Relaxed structures from a DFT study of the reaction O-H* + SiH(NMe2)3 → O-SiH(NMe2)2* + HNMe2 (first ligand exchange) on hydroxylated monoclinic HfO2(001), with 7.6 bridging OH per nm²

They can include metastable forms, forms that only their symmetry keeps from distorting, and reference structures, such as a clean host or a free molecule. Many lattices were held, and may come from another functional. Learned potentials proposed many of the starting structures, and made any amorphous part.

A slab (6 C, 35 H, 32 Hf, 3 N, 72 O and 1 Si atoms), relaxed in r2SCAN+rVV10 with the first 36 atoms held:
149
Lattice="10.179 0 0 0 10.3684 0 0 0 30" pbc="T T F"
H 3.292 1.962 6
H 8.381 1.962 6.001
H 3.289 7.146 6
H 8.379 7.145 6
O 3.831 1.323 6.473
O 8.92 1.324 6.473
O 3.829 6.508 6.472
O 8.919 6.507 6.472
H 0.565 0.193 6.641
H 5.654 0.192 6.641
H 0.564 5.377 6.64
H 5.653 5.374 6.643
O 4.339 3.886 6.775
O 9.429 3.885 6.775
O 4.34 9.07 6.774
O 9.429 9.07 6.774
O 1.188 0.791 7.1
O 6.277 0.791 7.099
O 1.187 5.975 7.099
O 6.276 5.973 7.1
Hf 2.993 4.966 7.691
Hf 8.083 4.966 7.691
Hf 2.994 10.15 7.691
Hf 8.083 10.15 7.691
Hf 5.069 2.406 7.925
Hf 10.158 2.406 7.924
Hf 5.069 7.59 7.924
Hf 10.158 7.59 7.924
O 1.733 3.438 8.218
O 6.823 3.437 8.218
O 1.733 8.621 8.218
O 6.823 8.621 8.218
O 3.591 1.225 9.029
O 8.681 1.225 9.029
O 3.592 6.409 9.028
O 8.681 6.409 9.028
O 4.032 3.887 9.308
O 9.125 3.888 9.306
O 4.034 9.073 9.304
O 9.124 9.072 9.305
O 0.811 1.648 9.832
O 5.899 1.651 9.835
O 0.812 6.831 9.832
O 5.898 6.836 9.835
Hf 2.462 2.773 10.198
Hf 7.555 2.772 10.195
Hf 2.465 7.956 10.194
Hf 7.554 7.956 10.195
Hf 4.696 0.217 10.651
Hf 9.785 0.217 10.651
Hf 4.697 5.4 10.651
Hf 9.79 5.4 10.653
O 1.302 4.264 10.943
O 6.394 4.27 10.928
O 1.297 9.447 10.935
O 6.391 9.453 10.93
O 3.126 1.328 11.596
O 8.216 1.327 11.594
O 3.127 6.51 11.593
O 8.219 6.51 11.595
O 3.621 3.838 11.871
O 8.715 3.834 11.862
O 3.619 9.018 11.855
O 8.708 9.021 11.861
O 0.355 0.899 12.527
O 5.435 0.886 12.537
O 0.358 6.08 12.534
O 5.441 6.07 12.532
Hf 7.144 4.944 12.803
Hf 2.062 4.951 12.819
Hf 2.055 10.135 12.802
Hf 7.142 10.132 12.804
Hf 4.279 2.4 13.268
Hf 9.378 2.401 13.263
Hf 4.28 7.58 13.257
Hf 9.366 7.58 13.263
O 0.875 3.494 13.613
O 5.971 3.471 13.583
O 0.852 8.693 13.61
O 5.96 8.666 13.592
O 2.701 1.283 14.168
O 7.806 1.277 14.16
O 2.714 6.473 14.162
O 7.785 6.461 14.161
O 8.265 3.946 14.417
O 3.182 3.961 14.445
O 3.167 9.139 14.398
O 8.257 9.131 14.418
O 4.986 1.772 15.26
O 10.085 1.761 15.27
O 4.978 6.962 15.265
O 10.054 6.961 15.253
Hf 1.68 2.765 15.534
Hf 6.766 2.753 15.506
Hf 6.756 7.947 15.514
Hf 1.668 7.951 15.511
Hf 3.743 0.202 15.766
Hf 8.835 0.207 15.774
Hf 3.735 5.421 15.819
Hf 8.825 5.398 15.772
O 5.593 4.397 16.239
O 5.608 9.636 16.246
O 0.472 4.408 16.301
O 0.472 9.585 16.34
H 1.108 5.099 16.629
H 6.232 10.292 16.639
O 2.398 1.288 16.717
O 7.469 1.274 16.704
H 6.2 5.045 16.663
O 2.239 6.413 16.654
O 7.456 6.463 16.708
H 1.115 10.217 16.733
O 2.963 8.978 16.904
O 2.921 3.835 16.999
O 8.007 3.833 16.975
O 8.011 9.013 16.977
H 3.484 3.163 17.397
H 8.569 3.173 17.392
H 8.588 8.35 17.369
H 3.294 8.556 17.738
H 4.391 5.919 17.951
H 5.882 7.671 18.42
H 0.337 6.34 18.514
H 6.143 4.787 18.848
H 1.343 7.746 18.867
H 5.509 9.341 18.859
H 1.06 4.145 19.088
C 5.405 8.3 19.177
Si 3.733 6.22 19.27
C 0.991 6.798 19.273
N 3.99 7.946 19.34
N 2.092 5.914 19.603
C 1.623 4.576 19.927
C 5.95 4.652 19.913
H 5.97 3.573 20.125
H 2.464 3.915 20.141
H 5.961 8.168 20.118
H 3.35 9.804 20.095
H 0.373 6.998 20.161
N 4.676 5.232 20.296
C 3.399 8.753 20.406
H 6.784 5.114 20.464
H 2.39 8.418 20.642
H 0.966 4.602 20.808
H 3.999 8.704 21.327
C 4.389 5.097 21.71
H 4.342 4.038 22.004
H 3.427 5.556 21.951
H 5.164 5.575 22.327

A slab (6 C, 35 H, 32 Hf, 3 N, 72 O and 1 Si atoms), relaxed in r2SCAN+rVV10 with the first 36 atoms held:
149
Lattice="10.179 0 0 0 10.3684 0 0 0 30" pbc="T T F"
H 3.292 1.962 6
H 8.381 1.962 6.001
H 3.289 7.146 6
H 8.379 7.145 6
O 3.831 1.323 6.473
O 8.92 1.324 6.473
O 3.829 6.508 6.472
O 8.919 6.507 6.472
H 0.565 0.193 6.641
H 5.654 0.192 6.641
H 0.564 5.377 6.64
H 5.653 5.374 6.643
O 4.339 3.886 6.775
O 9.429 3.885 6.775
O 4.34 9.07 6.774
O 9.429 9.07 6.774
O 1.188 0.791 7.1
O 6.277 0.791 7.099
O 1.187 5.975 7.099
O 6.276 5.973 7.1
Hf 2.993 4.966 7.691
Hf 8.083 4.966 7.691
Hf 2.994 10.15 7.691
Hf 8.083 10.15 7.691
Hf 5.069 2.406 7.925
Hf 10.158 2.406 7.924
Hf 5.069 7.59 7.924
Hf 10.158 7.59 7.924
O 1.733 3.438 8.218
O 6.823 3.437 8.218
O 1.733 8.621 8.218
O 6.823 8.621 8.218
O 3.591 1.225 9.029
O 8.681 1.225 9.029
O 3.592 6.409 9.028
O 8.681 6.409 9.028
O 4.029 3.888 9.313
O 9.127 3.889 9.307
O 4.034 9.072 9.296
O 9.123 9.07 9.305
O 0.817 1.639 9.823
O 5.899 1.656 9.833
O 0.818 6.82 9.823
O 5.893 6.839 9.843
Hf 2.459 2.774 10.201
Hf 7.554 2.775 10.195
Hf 2.465 7.954 10.19
Hf 7.556 7.953 10.197
Hf 4.699 0.215 10.644
Hf 9.782 0.218 10.648
Hf 4.696 5.397 10.659
Hf 9.791 5.403 10.655
O 6.398 4.28 10.92
O 1.281 9.426 10.945
O 6.398 9.457 10.92
O 1.295 4.256 10.96
O 3.126 1.326 11.594
O 8.213 1.326 11.591
O 3.12 6.512 11.613
O 8.221 6.508 11.598
O 3.617 9.018 11.828
O 3.614 3.838 11.883
O 8.715 3.837 11.862
O 8.711 9.019 11.869
O 0.367 0.924 12.501
O 5.432 0.874 12.527
O 0.375 6.109 12.526
O 5.432 6.058 12.544
Hf 2.057 4.949 12.831
Hf 7.146 4.945 12.804
Hf 2.058 10.145 12.788
Hf 7.14 10.129 12.798
Hf 4.269 7.588 13.249
Hf 4.282 2.383 13.279
Hf 9.376 2.396 13.26
Hf 9.37 7.581 13.282
O 0.852 3.525 13.634
O 5.98 3.454 13.552
O 5.954 8.661 13.574
O 0.822 8.753 13.67
O 2.679 1.274 14.172
O 7.802 1.276 14.152
O 2.682 6.47 14.225
O 7.79 6.464 14.16
O 3.182 9.134 14.34
O 8.27 3.948 14.423
O 8.237 9.129 14.427
O 3.19 3.938 14.464
O 10.099 1.715 15.234
O 4.994 1.761 15.238
O 4.963 6.979 15.238
O 10.07 6.94 15.265
Hf 6.761 2.738 15.483
Hf 1.662 2.763 15.533
Hf 1.681 8.012 15.509
Hf 6.738 7.958 15.513
Hf 3.701 0.179 15.784
Hf 8.816 0.204 15.777
Hf 3.781 5.423 15.788
Hf 8.809 5.406 15.785
O 5.596 4.413 16.148
O 0.398 4.305 16.342
O 5.566 9.613 16.279
O 0.386 9.549 16.41
H 6.186 5.042 16.626
O 7.473 1.284 16.705
O 2.444 1.382 16.742
O 7.406 6.459 16.688
H 6.186 10.258 16.687
O 2.293 6.454 16.817
O 2.839 9.049 16.817
H 1.062 10.116 16.831
O 7.938 3.845 16.988
O 7.961 9.016 16.986
O 2.85 3.93 17.059
H 0.884 4.737 17.077
H 8.504 3.173 17.38
H 8.546 8.359 17.374
H 3.352 3.234 17.501
H 4.248 5.865 17.703
H 0.273 7.254 18.022
H 3.125 8.307 18.058
H 9.367 5.852 18.249
Si 2.836 5.951 18.44
H 5.228 4.297 18.565
C 0.031 6.422 18.688
H 5.308 7.411 18.7
N 1.174 5.575 18.925
N 3.233 7.732 18.977
H 10.14 3.87 19.089
C 4.638 7.888 19.415
H 1.319 8.424 19.543
H 4.881 8.953 19.469
C 0.775 4.371 19.634
C 4.917 4.383 19.606
H 9.791 6.842 19.618
H 1.613 3.679 19.707
N 3.639 5.047 19.729
C 2.33 8.391 19.942
H 4.875 3.368 20.032
H 5.72 4.919 20.142
H 2.67 9.417 20.108
H 4.777 7.429 20.396
H 0.4 4.582 20.648
H 2.329 7.855 20.893
C 3.25 5.135 21.119
H 2.302 5.662 21.235
H 3.133 4.139 21.577
H 4.01 5.667 21.718

A slab (6 C, 35 H, 32 Hf, 3 N, 72 O and 1 Si atoms), relaxed in r2SCAN+rVV10 with the first 36 atoms held:
149
Lattice="10.179 0 0 0 10.3684 0 0 0 30" pbc="T T F"
H 3.292 1.962 6
H 8.381 1.962 6.001
H 3.289 7.146 6
H 8.379 7.145 6
O 3.831 1.323 6.473
O 8.92 1.323 6.473
O 3.829 6.508 6.472
O 8.919 6.507 6.472
H 0.565 0.193 6.641
H 5.654 0.192 6.641
H 0.564 5.377 6.64
H 5.653 5.374 6.643
O 4.339 3.886 6.775
O 9.429 3.885 6.775
O 4.34 9.069 6.774
O 9.429 9.069 6.774
O 1.188 0.791 7.1
O 6.277 0.791 7.099
O 1.187 5.975 7.099
O 6.276 5.973 7.1
Hf 2.993 4.966 7.691
Hf 8.083 4.966 7.691
Hf 2.994 10.15 7.691
Hf 8.083 10.15 7.691
Hf 5.069 2.405 7.925
Hf 10.159 2.406 7.925
Hf 5.069 7.59 7.924
Hf 10.158 7.59 7.924
O 1.733 3.438 8.218
O 6.823 3.437 8.218
O 1.733 8.621 8.218
O 6.823 8.621 8.218
O 3.591 1.225 9.029
O 8.681 1.225 9.029
O 3.591 6.409 9.028
O 8.681 6.409 9.028
O 4.032 3.887 9.308
O 9.125 3.888 9.306
O 4.034 9.072 9.304
O 9.123 9.072 9.305
O 0.81 1.648 9.832
O 5.899 1.651 9.835
O 0.812 6.83 9.832
O 5.898 6.835 9.835
Hf 2.462 2.773 10.198
Hf 7.555 2.772 10.195
Hf 2.465 7.956 10.194
Hf 7.554 7.956 10.195
Hf 4.696 0.216 10.651
Hf 9.784 0.216 10.651
Hf 4.697 5.4 10.651
Hf 9.79 5.4 10.653
O 1.302 4.264 10.943
O 6.394 4.269 10.929
O 1.297 9.446 10.935
O 6.39 9.452 10.931
O 3.125 1.328 11.596
O 8.215 1.326 11.594
O 3.127 6.509 11.594
O 8.218 6.509 11.595
O 3.621 3.837 11.871
O 8.714 3.834 11.863
O 3.619 9.018 11.855
O 8.707 9.02 11.861
O 0.355 0.898 12.527
O 5.435 0.886 12.537
O 0.357 6.079 12.535
O 5.441 6.07 12.532
Hf 7.143 4.944 12.803
Hf 2.061 4.95 12.819
Hf 2.055 10.134 12.801
Hf 7.142 10.131 12.804
Hf 4.279 2.4 13.269
Hf 9.377 2.4 13.264
Hf 4.28 7.579 13.258
Hf 9.365 7.58 13.263
O 0.874 3.493 13.613
O 5.968 3.474 13.587
O 0.852 8.692 13.61
O 5.96 8.665 13.592
O 2.7 1.283 14.167
O 7.804 1.276 14.161
O 2.714 6.472 14.163
O 7.784 6.46 14.162
O 8.264 3.945 14.418
O 3.181 3.961 14.445
O 3.167 9.138 14.398
O 8.256 9.13 14.418
O 4.984 1.773 15.261
O 10.084 1.76 15.27
O 4.979 6.959 15.266
O 10.054 6.959 15.253
Hf 1.679 2.763 15.533
Hf 6.765 2.753 15.508
Hf 1.668 7.95 15.51
Hf 6.755 7.946 15.515
Hf 3.742 0.2 15.766
Hf 8.833 0.207 15.774
Hf 3.734 5.419 15.822
Hf 8.824 5.397 15.773
O 5.59 4.395 16.249
O 5.607 9.636 16.245
O 0.472 4.407 16.301
O 0.469 9.583 16.338
H 1.108 5.097 16.63
H 6.231 10.291 16.638
O 2.397 1.286 16.717
O 7.468 1.274 16.704
H 6.197 5.039 16.678
O 2.242 6.412 16.658
O 7.457 6.463 16.71
H 1.113 10.215 16.73
O 2.959 8.976 16.9
O 2.919 3.832 16.999
O 8.007 3.833 16.977
O 8.008 9.014 16.978
H 3.484 3.16 17.393
H 8.569 3.173 17.393
H 8.584 8.35 17.371
H 3.264 8.555 17.746
H 4.387 5.904 17.988
H 5.827 7.711 18.429
H 0.324 6.228 18.524
H 6.174 4.861 18.931
H 1.289 7.665 18.866
H 5.422 9.376 18.858
H 1.119 4.057 19.115
C 5.335 8.334 19.181
Si 3.719 6.222 19.298
C 0.963 6.711 19.28
N 3.925 7.957 19.337
N 2.088 5.864 19.622
C 1.663 4.512 19.954
C 5.984 4.756 20.001
H 5.887 8.218 20.126
H 3.256 9.813 20.072
H 6.043 3.686 20.248
H 2.526 3.884 20.178
H 0.335 6.902 20.164
N 4.689 5.301 20.361
C 3.313 8.764 20.392
H 6.801 5.265 20.535
H 2.305 8.42 20.617
H 1.001 4.523 20.831
H 3.902 8.728 21.32
C 4.402 5.206 21.779
H 3.425 5.642 22.001
H 4.388 4.157 22.111
H 5.159 5.731 22.381

A slab (6 C, 35 H, 32 Hf, 3 N, 72 O and 1 Si atoms), relaxed in r2SCAN+rVV10 with the first 36 atoms held:
149
Lattice="10.179 0 0 0 10.3684 0 0 0 30" pbc="T T F"
H 3.292 1.962 6
H 8.381 1.962 6.001
H 3.289 7.146 6
H 8.379 7.145 6
O 3.831 1.323 6.473
O 8.92 1.323 6.473
O 3.829 6.508 6.472
O 8.919 6.507 6.472
H 0.565 0.193 6.641
H 5.654 0.192 6.641
H 0.564 5.377 6.64
H 5.653 5.374 6.643
O 4.339 3.886 6.775
O 9.429 3.885 6.775
O 4.34 9.069 6.774
O 9.429 9.069 6.774
O 1.188 0.791 7.1
O 6.277 0.791 7.099
O 1.187 5.975 7.099
O 6.276 5.973 7.1
Hf 2.993 4.966 7.691
Hf 8.083 4.966 7.691
Hf 2.994 10.15 7.691
Hf 8.083 10.15 7.691
Hf 5.069 2.405 7.925
Hf 10.159 2.406 7.925
Hf 5.069 7.59 7.924
Hf 10.158 7.59 7.924
O 1.733 3.438 8.218
O 6.823 3.437 8.218
O 1.733 8.621 8.218
O 6.823 8.621 8.218
O 3.591 1.225 9.029
O 8.681 1.225 9.029
O 3.591 6.409 9.028
O 8.681 6.409 9.028
O 4.032 3.888 9.309
O 9.125 3.888 9.306
O 4.034 9.072 9.305
O 9.123 9.072 9.305
O 0.81 1.649 9.833
O 5.9 1.647 9.832
O 0.811 6.832 9.832
O 5.899 6.832 9.833
Hf 2.461 2.774 10.198
Hf 7.554 2.771 10.194
Hf 2.465 7.956 10.196
Hf 7.553 7.955 10.194
Hf 4.696 0.217 10.651
Hf 9.785 0.216 10.65
Hf 4.695 5.401 10.652
Hf 9.792 5.398 10.653
O 1.303 4.265 10.943
O 6.39 4.266 10.931
O 1.299 9.449 10.933
O 6.386 9.446 10.934
O 3.125 1.328 11.596
O 8.216 1.326 11.592
O 3.126 6.51 11.597
O 8.218 6.509 11.595
O 3.62 3.838 11.872
O 8.713 3.834 11.859
O 3.619 9.017 11.861
O 8.705 9.021 11.859
O 0.355 0.896 12.527
O 5.439 0.892 12.528
O 0.356 6.076 12.535
O 5.442 6.076 12.531
Hf 7.14 4.942 12.802
Hf 2.064 4.952 12.823
Hf 2.055 10.134 12.802
Hf 7.138 10.129 12.804
Hf 4.276 2.398 13.267
Hf 9.377 2.4 13.259
Hf 4.278 7.577 13.266
Hf 9.361 7.578 13.257
O 0.877 3.49 13.608
O 5.96 3.48 13.591
O 0.851 8.687 13.598
O 5.948 8.679 13.609
O 2.7 1.282 14.166
O 7.805 1.272 14.155
O 2.713 6.47 14.17
O 7.777 6.46 14.161
O 8.262 3.942 14.41
O 3.162 9.136 14.411
O 8.254 9.126 14.418
O 3.185 3.961 14.452
O 4.995 1.746 15.246
O 10.054 6.96 15.242
O 10.079 1.766 15.265
O 4.978 6.956 15.276
Hf 6.767 2.746 15.5
Hf 1.676 2.765 15.527
Hf 6.758 7.943 15.524
Hf 1.654 7.95 15.504
Hf 3.741 0.206 15.772
Hf 8.834 0.208 15.769
Hf 3.735 5.418 15.845
Hf 8.817 5.402 15.765
O 0.462 4.41 16.29
O 5.582 4.356 16.264
O 0.482 9.592 16.317
O 5.581 9.601 16.295
O 2.392 1.281 16.712
O 7.476 1.279 16.701
H 1.09 5.08 16.661
O 2.256 6.442 16.669
O 7.486 6.484 16.719
H 1.109 10.216 16.746
H 6.205 10.235 16.715
H 6.153 4.923 16.819
O 2.885 3.832 16.995
O 8.013 3.833 16.967
O 2.931 8.995 16.958
O 8.011 9.028 16.978
H 3.415 3.169 17.448
H 8.601 3.177 17.355
H 8.565 8.361 17.392
H 3.458 8.362 17.457
H 4.415 5.942 17.96
H 5.982 7.806 18.412
H 6.481 2.956 18.677
H 1.881 6.358 18.953
H 4.762 2.922 19.127
H 1.178 4.751 19.149
H 5.123 9.176 19.152
H 7.856 4.944 19.397
C 5.63 8.222 19.359
C 5.762 3.213 19.464
Si 4.512 5.696 19.463
C 1.771 5.529 19.653
N 5.801 4.627 19.791
N 3.07 5.017 20.048
N 4.751 7.287 20.028
H 6.526 8.45 19.958
C 7.119 5.076 20.2
H 5.998 2.6 20.347
H 2.509 3.036 20.536
H 1.207 5.874 20.532
H 7.091 6.132 20.473
C 2.982 3.922 20.989
H 7.462 4.508 21.077
H 3.769 8.703 21.234
H 3.971 3.64 21.35
C 4.293 7.741 21.324
H 3.599 7.014 21.753
H 2.373 4.21 21.858
H 5.127 7.881 22.029

A slab (6 C, 35 H, 32 Hf, 3 N, 72 O and 1 Si atoms), relaxed in r2SCAN+rVV10 with the first 36 atoms held:
149
Lattice="10.179 0 0 0 10.3684 0 0 0 30" pbc="T T F"
H 3.292 1.962 6
H 8.381 1.962 6.001
H 3.289 7.146 6
H 8.379 7.145 6
O 3.831 1.323 6.473
O 8.92 1.323 6.473
O 3.829 6.508 6.472
O 8.919 6.507 6.472
H 0.565 0.193 6.641
H 5.654 0.192 6.641
H 0.564 5.377 6.64
H 5.653 5.374 6.643
O 4.339 3.886 6.775
O 9.429 3.885 6.775
O 4.34 9.069 6.774
O 9.429 9.069 6.774
O 1.188 0.791 7.1
O 6.277 0.791 7.099
O 1.187 5.975 7.099
O 6.276 5.973 7.1
Hf 2.993 4.966 7.691
Hf 8.083 4.966 7.691
Hf 2.994 10.15 7.691
Hf 8.083 10.15 7.691
Hf 5.069 2.405 7.925
Hf 10.159 2.406 7.925
Hf 5.069 7.59 7.924
Hf 10.158 7.59 7.924
O 1.733 3.438 8.218
O 6.823 3.437 8.218
O 1.733 8.621 8.218
O 6.823 8.621 8.218
O 3.591 1.225 9.029
O 8.681 1.225 9.029
O 3.591 6.409 9.028
O 8.681 6.409 9.028
O 4.034 3.888 9.306
O 9.122 3.887 9.306
O 4.035 9.072 9.305
O 9.123 9.073 9.305
O 5.9 1.647 9.833
O 0.808 1.652 9.836
O 0.809 6.834 9.835
O 5.9 6.831 9.832
Hf 2.465 2.771 10.195
Hf 7.553 2.771 10.196
Hf 2.464 7.957 10.196
Hf 7.553 7.957 10.195
Hf 4.698 0.215 10.653
Hf 9.786 0.217 10.652
Hf 4.697 5.4 10.651
Hf 9.786 5.399 10.651
O 1.3 4.263 10.934
O 6.388 4.262 10.938
O 6.39 9.448 10.938
O 1.306 9.46 10.925
O 3.127 1.326 11.597
O 8.216 1.327 11.594
O 3.127 6.51 11.593
O 8.215 6.51 11.595
O 3.619 3.834 11.863
O 8.708 3.835 11.865
O 3.624 9.02 11.86
O 8.711 9.02 11.858
O 0.347 0.887 12.543
O 5.444 0.893 12.534
O 0.348 6.066 12.529
O 5.445 6.08 12.528
Hf 2.054 4.948 12.804
Hf 7.143 4.948 12.808
Hf 2.052 10.127 12.805
Hf 7.15 10.134 12.81
Hf 4.274 2.394 13.264
Hf 9.369 2.402 13.267
Hf 4.288 7.584 13.262
Hf 9.37 7.58 13.257
O 0.864 3.498 13.611
O 5.945 3.499 13.609
O 0.887 8.639 13.563
O 5.963 8.678 13.609
O 2.694 1.277 14.165
O 7.8 1.285 14.162
O 2.713 6.458 14.158
O 7.794 6.47 14.166
O 3.167 3.945 14.423
O 8.253 3.958 14.422
O 3.176 9.128 14.414
O 8.275 9.142 14.415
O 4.972 1.765 15.262
O 10.056 1.808 15.282
O 4.988 6.949 15.259
O 10.079 6.939 15.251
Hf 1.666 2.771 15.527
Hf 6.749 2.767 15.521
Hf 1.674 7.931 15.498
Hf 6.775 7.936 15.523
Hf 3.729 0.208 15.774
Hf 8.831 0.225 15.787
Hf 3.747 5.396 15.774
Hf 8.822 5.401 15.784
O 0.543 9.632 16.156
O 0.482 4.413 16.327
O 5.57 4.404 16.325
O 5.55 9.583 16.307
H 1.135 10.276 16.608
H 6.194 10.258 16.634
O 2.373 1.288 16.711
O 7.399 1.267 16.68
H 1.109 5.051 16.737
H 6.205 5.069 16.695
O 7.405 6.411 16.7
O 2.385 6.464 16.704
O 8.055 8.974 16.88
O 2.923 3.839 16.982
O 8.03 3.815 16.979
O 2.904 9.017 16.978
H 8.627 3.153 17.342
H 3.492 3.177 17.387
H 3.466 8.353 17.389
H 8.193 8.823 17.842
H 9.596 0.635 18.092
H 0.595 8.791 18.49
H 5.802 1.07 18.709
H 9.864 7.283 18.68
H 1.24 1.889 18.875
H 6.406 9.806 18.998
C 10.145 8.222 19.177
Si 9.083 0.344 19.481
C 6.279 0.42 19.456
H 7.027 2.991 19.484
N 8.948 8.983 19.537
N 7.55 0.976 19.881
C 1.175 1.918 19.965
H 7.719 7.363 20.092
H 0.565 7.972 20.063
H 5.592 0.321 20.309
C 7.415 2.362 20.3
H 1.021 2.962 20.28
N 0.118 1.05 20.444
H 2.149 1.593 20.357
C 8.147 8.275 20.529
H 8.382 2.764 20.609
H 7.333 8.902 20.891
H 6.723 2.441 21.15
H 8.759 7.976 21.394
C 0.047 0.962 21.888
H 9.419 0.289 22.193
H 0.988 0.577 22.307
H 10.034 1.943 22.35

A slab (6 C, 35 H, 32 Hf, 3 N, 72 O and 1 Si atoms), relaxed in r2SCAN+rVV10 with the first 36 atoms held:
149
Lattice="10.179 0 0 0 10.3684 0 0 0 30" pbc="T T F"
H 3.292 1.962 6
H 8.381 1.962 6.001
H 3.289 7.146 6
H 8.379 7.145 6
O 3.831 1.323 6.473
O 8.92 1.324 6.473
O 3.829 6.508 6.472
O 8.919 6.507 6.472
H 0.565 0.193 6.641
H 5.654 0.192 6.641
H 0.564 5.377 6.64
H 5.653 5.374 6.643
O 4.339 3.886 6.775
O 9.429 3.885 6.775
O 4.34 9.07 6.774
O 9.429 9.07 6.774
O 1.188 0.791 7.1
O 6.277 0.791 7.099
O 1.187 5.975 7.099
O 6.276 5.973 7.1
Hf 2.993 4.966 7.691
Hf 8.083 4.966 7.691
Hf 2.994 10.15 7.691
Hf 8.083 10.15 7.691
Hf 5.069 2.406 7.925
Hf 10.158 2.406 7.924
Hf 5.069 7.59 7.924
Hf 10.158 7.59 7.924
O 1.733 3.438 8.218
O 6.823 3.437 8.218
O 1.733 8.621 8.218
O 6.823 8.621 8.218
O 3.591 1.225 9.029
O 8.681 1.225 9.029
O 3.592 6.409 9.028
O 8.681 6.409 9.028
O 4.034 3.888 9.305
O 9.123 3.888 9.304
O 4.036 9.072 9.306
O 9.122 9.072 9.308
O 5.901 1.647 9.832
O 0.808 1.651 9.835
O 0.809 6.835 9.835
O 5.9 6.832 9.832
Hf 2.464 2.771 10.195
Hf 7.555 2.772 10.195
Hf 2.465 7.956 10.195
Hf 7.552 7.957 10.198
Hf 4.701 0.215 10.653
Hf 9.787 0.216 10.651
Hf 4.695 5.4 10.651
Hf 9.786 5.4 10.651
O 1.301 4.268 10.931
O 6.386 4.262 10.935
O 6.392 9.448 10.942
O 1.305 9.454 10.928
O 3.129 1.325 11.595
O 8.217 1.325 11.594
O 3.126 6.51 11.594
O 8.215 6.512 11.596
O 3.618 3.836 11.861
O 8.708 3.834 11.856
O 3.625 9.018 11.862
O 8.71 9.021 11.871
O 0.351 0.885 12.532
O 5.447 0.895 12.535
O 0.345 6.069 12.536
O 5.444 6.082 12.527
Hf 2.052 4.947 12.804
Hf 7.144 4.95 12.802
Hf 2.054 10.128 12.803
Hf 7.151 10.135 12.819
Hf 4.276 2.395 13.263
Hf 9.369 2.395 13.258
Hf 4.288 7.584 13.263
Hf 9.368 7.583 13.269
O 0.87 3.482 13.594
O 5.941 3.508 13.61
O 0.88 8.655 13.583
O 5.964 8.676 13.612
O 2.694 1.276 14.161
O 7.803 1.288 14.162
O 2.716 6.46 14.16
O 7.79 6.466 14.168
O 3.166 3.946 14.418
O 8.256 3.954 14.4
O 3.175 9.129 14.416
O 8.271 9.144 14.445
O 4.963 1.777 15.253
O 10.067 1.777 15.267
O 4.995 6.944 15.269
O 10.074 6.955 15.261
Hf 1.665 2.762 15.516
Hf 6.757 2.766 15.511
Hf 1.677 7.935 15.506
Hf 6.769 7.947 15.533
Hf 3.735 0.212 15.772
Hf 8.823 0.235 15.82
Hf 3.745 5.39 15.774
Hf 8.832 5.384 15.768
O 0.504 9.581 16.237
O 0.517 4.45 16.252
O 5.562 4.401 16.339
O 5.561 9.591 16.299
H 1.143 5.106 16.642
H 6.196 10.282 16.628
O 7.327 1.227 16.654
O 2.365 1.276 16.708
H 6.205 5.033 16.732
O 2.38 6.457 16.704
O 7.486 6.469 16.717
H 1.11 10.229 16.66
O 8.053 3.79 16.907
O 2.923 3.828 16.977
O 2.917 9.016 16.975
O 8.008 9.015 16.998
H 3.498 3.165 17.37
H 8.57 8.345 17.398
H 3.479 8.356 17.391
H 8.386 3.36 17.734
H 9.463 0.707 17.955
H 0.787 2.43 18.422
H 5.41 1.183 18.501
H 0.996 9.894 18.837
H 6.435 2.572 18.866
H 0.434 4.105 18.857
H 6.086 9.345 19.083
C 0.318 3.066 19.178
Si 8.799 1.008 19.271
C 6.067 1.627 19.266
N 9.078 2.73 19.344
N 7.153 0.726 19.597
C 0.799 9.75 19.9
C 6.66 9.764 19.921
H 0.874 2.931 20.119
H 8.454 4.598 20.09
H 0.785 8.668 20.097
H 7.489 9.088 20.13
H 5.447 1.833 20.151
N 9.724 10.365 20.292
C 8.497 3.548 20.407
H 1.648 10.177 20.456
H 7.485 3.222 20.648
H 6.006 9.801 20.804
H 9.099 3.5 21.327
C 9.439 10.22 21.705
H 8.491 0.335 21.956
H 9.364 9.16 21.988
H 0.05 0.302 22.324
